Simulation summary

The (110) face of Zr5Te4 (zirconium telluride) (I4/m, tetragonal) was studied in r2SCAN, where its adsorption energy of whole H2 in r2SCAN equals -0.24 eV.
Within r2SCAN, the (100) face of Pr-Ag-Al compound PrAg8Al4 (I4/mmm, tetragonal) is found to have an adsorption energy of whole H2 in r2SCAN of -0.15 eV.